DFT results

compound; system; functional; remark; result
Ru(dmbd)(CO)3 adsorbed on Ru(10-15) precovered with 5.9 CO per nm²; 1.69 nm² cell, dmbd: 2,3-dimethylbutadiene; optB88-vdW//rev-vdW-DF2; the same calculation in rev-vdW-DF2 missed its lab check on clean surfaces; adsorption energy (negative if bound) -4.26 eV
SiH2Cl2 adsorbed on Si(111), with one OH on each top Si atom; coverage 0.87 per nm², intact; r2SCAN+rVV10; "not checked against measurements; an idealized termination"; adsorption energy (negative if bound) -0.41 eV
Sn(NMe2)4 adsorbed on GaN(0001), with NH2 on three in four of the top Ga atoms and NH3 on the rest; adsorbed without dissociation, 0.95/nm²; r2SCAN+rVV10; "not checked against measurements; the slab has an unscreened polarization field"; adsorption energy (negative if bound) -0.74 eV
Ni(iPr-dad)2 adsorbed on Al/Ni-terminated NiAl(110) precovered with 21.9 Ni per nm²; 1.64 nm² cell, iPr-dad: 1,4-diisopropyl-1,4-diazabutadiene; optB88-vdW//rev-vdW-DF2; the same calculation in rev-vdW-DF2 missed its lab check on clean surfaces; adsorption energy (negative if bound) -2.92 eV
O3 on β-Si3N4(0001) with 6.0 Cl and 6.0 NH per nm²; adsorbed without dissociation, 0.67/nm²; RPBE-D3//r2SCAN+rVV10; "not checked against measurements; at best metastable, as a reacted form is lower in r2SCAN+rVV10"; adsorption energy (negative if bound) -0.09 eV
Ni(iPr-amd)2 adsorbed on Al-terminated Ni2Al3(10-11); iPr-amd: N,N'-diisopropylacetamidinate; RPBE//rev-vdW-DF2; "the same calculation in rev-vdW-DF2 missed its lab check; some starts fell apart, so it may be short-lived"; "adsorption energy (negative if bound) -2.07 eV; formation energy (against Ni(s), CH4(g), NH3(g) and H2(g)) 16.46 eV"
Sc(Me-amd)Cp2 adsorbed on Al/Sc-terminated Al3Sc(111) precovered with 6.9 CH3 per nm²; 2.03 nm² cell, Me-amd: N,N'-dimethylacetamidinate; RPBE//rev-vdW-DF2; the same calculation in rev-vdW-DF2 missed its lab check on clean surfaces; adsorption energy (negative if bound) 0.43 eV
TaF5* on Al3Ta(110) (Al-terminated) with 17.2 H per nm² pre-adsorbed; cell cross-section 1.4 nm^2; r2SCAN+rVV10//rev-vdW-DF2; "the same calculation in rev-vdW-DF2 missed its lab check on clean surfaces; the surface itself rearranges; the search may have missed a lower arrangement of the layer; may include a further rebuilding of the surface"; adsorption energy (negative if bound) -1.70 eV